Simulation summary

formula; system; functional; remark; result
O(2×1)/Mo(110) with threefold-hollow adsorption at θ_O = 0.5; C atom (bonded to 2 H, C and S) of intact adsorbed BuSH, coverage 0.89 per nm²; r2SCAN on r2SCAN+rVV10 geometries; at best metastable, as a reacted form is lower; "ground-state QTAIM charge of C -0.12 e; net Bader charge of the core-ionized carbon atom, core-hole charge included -1.09 e; screening electrons gained by the adsorbate with the core hole (Bader count, which overstates charge transfer) 0.56"
pristine RuAl (110) facet; "C atom (bonded to 3 H and Si; one of 2 alike) of intact adsorbed SiMe2Cl2, coverage 1.00 per nm²"; r2SCAN on r2SCAN+rVV10 geometries; "at best metastable, as a reacted form is lower; the hole is probably overscreened in this small cell"; "net Bader charge of the core-ionized carbon atom, core-hole charge included -1.47 e; screening electrons gained by the adsorbate with the core hole (Bader count, which overstates charge transfer) 0.41"
low-cristobalite SiO2 (101) facet terminated by single silanols at 4.9/nm²; "C atom (in C8H18MoN2; bonded to N and 3 C; one of 2 alike) of the adsorbed product of the step O-Mo(NtBu)2(NMe2)* + H → O-Mo(NtBu)2* + HNMe2 (earlier: Mo(NtBu)2(NMe2)2 binds at O-H and loses NMe2 as HNMe2), coverage 0.61 per nm²"; r2SCAN on r2SCAN+rVV10 geometries; the product may have lower forms; "ground-state QTAIM charge of C 0.46 e; net Bader charge of the core-ionized carbon atom, core-hole charge included -0.69 e; screening electrons gained by the adsorbate with the core hole (Bader count, which overstates charge transfer) 0.12; spread of the C 1s initial-state shifts across like atoms (highest minus lowest) 0.16 eV"
bare Si(100), with buckled dimers (p(2×2)); "C atom (in CH3; bonded to 3 H, and to Si of the surface) of reacted AlMe2Cl (split into CH3AlCl (on Si) and CH3 (on Si)), coverage 0.85 per nm²"; r2SCAN on r2SCAN+rVV10 geometries; other products may be lower; "ground-state QTAIM charge of C -0.68 e; net Bader charge of the core-ionized carbon atom, core-hole charge included -1.39 e; screening electrons gained by the adsorbate with the core hole (Bader count, which overstates charge transfer) 0.27"
am-HfO2 with a surface OH concentration of 6.7 per nm²; "C atom (bonded to 2 H and 2 C; one of 2 alike) of intact adsorbed trimethyl(pyrrolidino)silane, coverage 0.84 per nm²"; r2SCAN on r2SCAN+rVV10 geometries; one small patch, and a learned potential made the glass; "ground-state QTAIM charge of C 0.06 e; net Bader charge of the core-ionized carbon atom, core-hole charge included -1.07 e; screening electrons gained by the adsorbate with the core hole (Bader count, which overstates charge transfer) 0.10"
bare (111)-oriented copper surface; "C atom (bonded to 3 H and Al; one of 2 alike) of intact adsorbed AlMe2F, coverage 1.14 per nm²"; r2SCAN on r2SCAN+rVV10 geometries; -; "ground-state QTAIM charge of C -0.73 e; net Bader charge of the core-ionized carbon atom, core-hole charge included -1.37 e; screening electrons gained by the adsorbate with the core hole (Bader count, which overstates charge transfer) 0.39"
bare α-Al2O3(0001); "C atom (in CF; bonded to F, and to O and Al of the surface) of reacted CF2 (split into CF (on Al and O) and F (on Al)), coverage 0.73 per nm²"; r2SCAN on r2SCAN+rVV10 geometries; other products may be lower; ground-state QTAIM charge of C 1.18 e
bare (0001)-oriented ruthenium surface; "C atom (bonded to H, 2 C and Pt; one of 2 alike) of intact adsorbed Pt(MeCp)Me3, coverage 0.99 per nm²"; r2SCAN on r2SCAN+rVV10 geometries; "partly dissociated, with a bond stretched by over 18%; at best metastable, as a reacted form is lower"; "ground-state QTAIM charge of C -0.17 e; net Bader charge of the core-ionized carbon atom, core-hole charge included -1.18 e; screening electrons gained by the adsorbate with the core hole (Bader count, which overstates charge transfer) 0.77; spread of the C 1s initial-state shifts across like atoms (highest minus lowest) 0.25 eV"